DFT results

[r2SCAN+rVV10] AgSn3Te4 (space group P2/c), 119Sn Mössbauer spectrum: average isomer shift relative to CaSnO3 or SnO2 = 3.20 mm/s
[DFT (r2SCAN)] BaMg6Zn6 (space group Immm): ε2^inter(3 eV) = 7.0, ε2^inter(5 eV) = 2.3
[hybrid DFT (HSE06)] Zn3Ti2O7 (space group Cmc21, no. 36): calculated smallest valence-to-conduction band separation at the same k-point = 4.30 eV, calculated band gap with SOC = 4.24 eV
[DFT (r2SCAN)] Mg5NiCu4 (space group P4/mmm) (remark: metallic, and in good metals electrons carry most of the heat): K/G = 2.01, longitudinal speed of sound = 5.24 km s⁻¹, transverse wave speed cT = 2.87 km s⁻¹, average sound velocity = 3.20 km s⁻¹, θ_Debye = 387 K, amorphous limit of the lattice thermal conductivity = 1.0 W/mK
[hybrid DFT (HSE06)] Rb2NpBr4Cl2 (space group C2/m, no. 12): calculated smallest valence-to-conduction band separation at the same k-point = 3.08 eV
[r2SCAN+rVV10] Ba3Sr3As4P2 (space group P-62m, no. 189): in-plane (ab) electron effective mass = 1.2 m_e, c-axis electron effective mass = 0.13 m_e
[DFT (r2SCAN)] CaScAu4 (space group P4/mmm, no. 123): 450 nm reflectance = 43 %, 550 nm reflectance = 50 %, 633 nm reflectance = 44 %, 650 nm reflectance = 45 %
[DFT (r2SCAN)] Cu3Mn3Te8 (space group R-3m, no. 166): D(EF) = 0.57 per eV per atom
[DFT (r2SCAN)] Sc5Rh4Si6 (space group Immm): bare Drude plasma energy = 2.65 eV, minimum unscreened plasma energy over polarizations = 1.56 eV, lowest plasmon energy ħω_pl = 18.83 eV, solar absorptance of an opaque sample = 50 %, visible light transmittance of a 10 nm film = 27 %, width of the energy range where the principal components of Re ε differ in sign = 0.00 eV
[r2SCAN+rVV10] BaAg2SbTe4 (space group I222, no. 23): DOS(EF) (with SOC) = 0.51 per eV per atom
[r2SCAN+rVV10] NbOIBr2 (space group C2): splitting of the top two valence bands = 0.07 eV
[r2SCAN+rVV10] C30H24CoN4O14 (space group P-1, no. 2): atomic volume = 9.2 Å3/atom